{"compound": "Hf2CSe MAX phase", "method": "r2SCAN", "density [g/cm³]": 11.73, "energy above competing phases [meV/atom]": -99, "cohesive energy [eV/atom]": 7.02, "states at Fermi level [per eV per atom]": 0.15}
{"compound": "Be3SiSb2Te2", "space_group": "P-4m2, tetragonal", "system": "temperature: 300", "method": "r²SCAN+rVV10", "lattice thermal conductivity in its best direction at 300 K by the Boltzmann equation in r2SCAN [W/(m K)]": 65.23, "mean lattice thermal conductivity with one isotope of each element at 300 K by the Boltzmann equation in r2SCAN [W/(m K)]": 79.52, "share of the heat-carrying phonons' scattering that is by four-phonon collisions at 300 K by the Boltzmann equation in r2SCAN [%]": 11.2, "free path beyond which half of the heat is carried at 300 K by the Boltzmann equation in r2SCAN [nm]": 171.8, "lattice thermal conductivity along a at 300 K by the Boltzmann equation in r2SCAN [W/(m K)]": 65.23, "lattice thermal conductivity along b at 300 K by the Boltzmann equation in r2SCAN [W/(m K)]": 65.23}
{"compound": "Ag2CdGeTe4", "space_group": "I-4", "method": "HSE06", "calculated band gap [eV]": 0.8}
{"compound": "TaNb2Re", "space_group": "Fm-3m, cubic", "method": "r2SCAN", "density [g/cm³]": 13.56, "energy above competing phases [meV/atom]": 79, "cohesive energy [eV/atom]": 7.29, "states at Fermi level [per eV per atom]": 0.74}
{"compound": "RbTlCdSe3", "space_group": "Cmcm, orthorhombic", "method": "HSE06", "calculated least direct gap [eV]": 0.85}
{"compound": "ε1-Cu3Ge", "system": "start: r²SCAN", "method": "G₀W₀@r²SCAN", "lifetime of electrons at 2 eV by G0W0 [fs]": 18.5, "inelastic mean free path of electrons at 2 eV by G0W0 [nm]": 15.1, "lifetime of holes at 2 eV by G0W0 [fs]": 19.7, "inelastic mean free path of holes at 2 eV by G0W0 [nm]": 6.0, "inelastic mean free path of electrons at 5 eV by G0W0 [nm]": 3.5}
{"compound": "YLF (LiYF4)", "method": "DD-r²SCANH with spin-orbit coupling", "calculated band gap [eV]": 13.7, "experimental value": "band gap = 10.5 eV"}
{"compound": "SrBi2O6", "space_group": "P-31m, trigonal", "method": "HSE06", "calculated band gap [eV]": 2.8, "experimental value": "optical gap = 1.93 eV (diffuse reflectance)"}
{"compound": "MoTe3O9", "space_group": "P21, monoclinic", "system": "(001) face", "method": "r²SCAN+rVV10", "ionization energy [eV]": 6.4}
{"compound": "LiCuGe2Te3", "space_group": "Cm, monoclinic", "method": "HSE06", "electronic permittivity": 18.19, "lowest optical vibration at Γ [cm⁻¹]": 43, "highest vibration at Γ, with the longitudinal shift [cm⁻¹]": 370}
{"compound": "SrSnBi2", "space_group": "I-42d, tetragonal", "system": "temperature: 300, bands: hse06, doping: 20", "method": "r²SCAN's bands fitted to HSE06's (with spin-orbit coupling)", "band gap of the bands used, in HSE06 with spin-orbit coupling, negative for an overlap [eV]": -0.30}
{"compound": "PtHg", "space_group": "P4/mmm, tetragonal", "method": "r2SCAN", "density [g/cm³]": 18.67, "energy above competing phases [meV/atom]": 84, "cohesive energy [eV/atom]": 3.08, "states at Fermi level [per eV per atom]": 0.24}
{"compound": "RuMo2Se4", "space_group": "P-1, triclinic", "method": "r²SCAN+rVV10", "density [g/cm³]": 6.81, "energy above competing phases [meV/atom]": -14, "cohesive energy [eV/atom]": 4.87}
{"compound": "ZnBeS2", "space_group": "P-4m2, tetragonal", "system": "temperature: 300", "method": "Boltzmann equation in r²SCAN", "mean lattice thermal conductivity at 300 K by the Boltzmann equation in r2SCAN [W/(m K)]": 27.63, "lattice thermal conductivity in r2SCAN at 300 K in the worst direction [W/(m K)]": 20.8, "ratio of the best direction's lattice thermal conductivity to the worst's at 300 K by the Boltzmann equation in r2SCAN": 1.49, "mean width of the phonons, as a share of their frequency, at 300 K by the Boltzmann equation in r2SCAN [%]": 0.61, "share of the lattice thermal conductivity that is tunnelling between modes at 300 K by the Boltzmann equation in r2SCAN [%]": 0.25}
{"compound": "V2CrMnSi", "space_group": "R3m, rhombohedral", "method": "r2SCAN", "energy of formation [eV/atom]": -0.4}
{"compound": "Sb2TeS2", "space_group": "Pnma, orthorhombic", "system": "(201) face", "method": "r²SCAN+D4", "surface energy [J/m2]": 0.2}
{"compound": "WMoS4", "space_group": "P-6m2, hexagonal", "system": "carriers: holes", "method": "PBEsol, with the gap widened to HSE06's", "electronic permittivity with the gap widened to HSE06's": 11.1, "static permittivity with the gap widened to HSE06's": 11.2}
{"compound": "Li2CuPO4", "space_group": "Pmn21, orthorhombic", "method": "r²SCAN+U", "volume [Å³/atom]": 10}
{"compound": "Li3TaMo2Os2Ir4", "space_group": "P-3m1, trigonal", "method": "HSE06, intrinsic part, bands filled at 300 K", "spin Hall conductivity in HSE06 [ħ/e S/cm]": 285, "spin Hall conductivity in HSE06 with the spin along its own flow [ħ/e S/cm]": 9}
{"compound": "ScTe", "space_group": "P63/mmc, hexagonal", "method": "r²SCAN+rVV10", "spin polarisation of the current, negative for the minority spin [%]": 0.00, "root-mean-square Fermi velocity [10⁵ m/s]": 2.94, "lowest plasma frequency of any direction [eV]": 1.77, "resistivity times mean free path [10⁻¹⁶ Ω m²]": 30.5, "resistivity times mean free path, along the best axis [10⁻¹⁶ Ω m²]": 26.7, "resistivity times mean free path, along the worst axis [10⁻¹⁶ Ω m²]": 42.6}
{"compound": "Zn10Ni3O16", "space_group": "C2/m", "system": "temperature: 450", "method": "r²SCAN+U", "lattice thermal conductivity along c at 450 K by the Boltzmann equation in r2SCAN+U [W/(m K)]": 1.39}
{"compound": "HfIr2", "space_group": "Fm-3m, cubic", "method": "r2SCAN", "density [g/cm³]": 16.48, "cohesive energy [eV/atom]": 7.12, "states at Fermi level [per eV per atom]": 0.49}
{"compound": "Pr2RuZn4", "space_group": "P4/nmm", "method": "r2SCAN", "width of the hyperbolic range of photon energy [eV]": 0.00, "chroma C*": 1, "lightness L*": 80, "redness a*": 1, "yellowness b*": 1, "least plasma energy over polarisations [eV]": 2.31}
{"compound": "In2TeO6", "space_group": "P42/mnm, tetragonal", "method": "HSE06", "calculated band gap [eV]": 2.5}
{"compound": "Zr6PbTe", "space_group": "Pm-3, cubic", "system": "(100) face", "method": "r²SCAN+rVV10", "surface energy [J/m2]": 1.6}
{"compound": "Nb3InN", "space_group": "Pm-3m, cubic", "method": "PBEsol", "bulk modulus [GPa]": 208}
{"compound": "half-Heusler TiNiGe", "space_group": "F-43m", "system": "temperature: 300", "method": "r2SCAN", "lattice thermal conductivity in its best direction at 300 K by the Boltzmann equation in r2SCAN [W/(m K)]": 26.09, "mean lattice thermal conductivity with one isotope of each element at 300 K by the Boltzmann equation in r2SCAN [W/(m K)]": 30.18, "share of the heat-carrying phonons' scattering that is by four-phonon collisions at 300 K by the Boltzmann equation in r2SCAN [%]": 3.9, "free path beyond which half of the heat is carried at 300 K by the Boltzmann equation in r2SCAN [nm]": 51.9, "lattice thermal conductivity along a at 300 K by the Boltzmann equation in r2SCAN [W/(m K)]": 26.09, "lattice thermal conductivity along b at 300 K by the Boltzmann equation in r2SCAN [W/(m K)]": 26.09}
{"compound": "Si4C4O", "space_group": "P-3m1, trigonal", "method": "r2SCAN", "density [g/cm³]": 3.20, "energy above competing phases [meV/atom]": 121, "cohesive energy [eV/atom]": 6.39}
{"compound": "NaCu3TiSe4", "space_group": "P-43m", "system": "temperature: 300", "method": "Boltzmann equation in r²SCAN", "mean lattice thermal conductivity at 300 K by the Boltzmann equation in r2SCAN [W/(m K)]": 1.60, "lattice thermal conductivity in its worst direction at 300 K by the Boltzmann equation in r2SCAN [W/(m K)]": 1.60, "ratio of the best direction's lattice thermal conductivity to the worst's at 300 K by the Boltzmann equation in r2SCAN": 1.00, "mean width of the phonons, as a share of their frequency, at 300 K by the Boltzmann equation in r2SCAN [%]": 3.82, "share of the lattice thermal conductivity that is tunnelling between modes at 300 K by the Boltzmann equation in r2SCAN [%]": 9.01}
{"compound": "Zn3Ti4Mo3O20", "space_group": "P2/c, monoclinic", "system": "(010) face", "method": "r2SCAN", "surface energy [J/m2]": 0.4}
{"compound": "Sr6BiS2ClF10", "space_group": "I4mm", "method": "r²SCAN+rVV10", "energy of formation [eV/atom]": -3.6}
{"compound": "SnGeTe2", "space_group": "Pmc21, orthorhombic", "method": "AMSET without the carriers' screening of phonons (r²SCAN's bands fitted to HSE06's, with spin-orbit coupling)", "Seebeck coefficient with 10¹⁹ holes per cm³ at 900 K by AMSET [μV/K]": 415, "rate at which polar phonons scatter holes in the pure crystal at 900 K [per ps]": 139.6, "share of polar phonons in the pure crystal's scattering of holes at 900 K [%]": 81, "conductivity with 10¹⁹ holes per cm³ at 900 K by AMSET [S/cm]": 23}